crystal, symmetry, system, functional, remark, result
Mn6AlSi, "Pm-3, #200", on the lattice of Mo6AlSi, DFT-LDA, -, DOS within ~0.2 eV of E_F 1.865 states/eV per atom; electron spin polarization in an energy window around E_F -11.51 %; highest spin moment of any atom 2.708 Bohr magnetons
SnPbGe2, Pmn21, -, r2SCAN meta-GGA, -, DOS within ~0.2 eV of E_F 0.078 states/eV per atom
germanium triphosphide, "R-3m, #166", at 2 GPa, PBEsol+D3(BJ), -, DOS within ~0.2 eV of E_F 0.207 states/eV per atom
K2FeCoSe4, "C2, #5", -2.4% biaxial strain in the (001) plane, DFT (PBEsol), -, DOS within ~0.2 eV of E_F 0.479 states/eV per atom; electron spin polarization in an energy window around E_F 84.32 %; highest spin moment of any atom 2.690 Bohr magnetons
Na6CTe, R-3m, -, DFT (PBE), -, DOS within ~0.2 eV of E_F 0.369 states/eV per atom
AlB3As4, Imm2, -, r2SCAN+D3(BJ), doubtful, DOS within ~0.2 eV of E_F 0.041 states/eV per atom
Zr2WTiSi4, "Pm, #6", -0.8% uniaxial strain along [100], r2SCAN meta-GGA, -, DOS within ~0.2 eV of E_F 0.481 states/eV per atom; total energy per atom referenced to zero strain 0.961 meV atom⁻¹; uniaxial stress (tension positive) -2.281 GPa
Ga2B2N3P, P3m1, on the lattice of Al2B2N3P, DFT-LDA, -, DOS within ~0.2 eV of E_F 0.207 states/eV per atom